{"formula": "amorphous Si3N4 with 4.3 NH2 and 4.3 NH per nm²", "case": "etch step (*N)2SiF2 + HF(g) → (*N)SiF3 + *NH (HF breaking the Si-N back bond, with a neighbouring group of the surface as the proton's relay; once the site has reacted with 1 HF), at the Si that starts bonded to F at 1.59, F at 1.61, N at 1.73 and N at 1.75 Å, whose 1.73 Å bond breaks, 1.16 nm² cell", "xc": "HSE06-D3(BJ)//r2SCAN+rVV10", "remark": "its edge-sharing tetrahedra may be unusually reactive; one patch of a glass that a learned potential made; one site of one small amorphous model; the product has a lower form; the surface is metastable, as it has a lower form", "calculated gap of the thin slab with its surface states (with the products adsorbed) [eV]": 4.72}